Compound & Symmetry & System & Functional & Ionization potential [eV] \\
\hline
WSeS & C2/m & sheet, 3 layers & LDA & 5.24 \\
LiAsSe2 & C2/m & (110) surface, 10.8 Å film & HSE06@PBE & 5.40 \\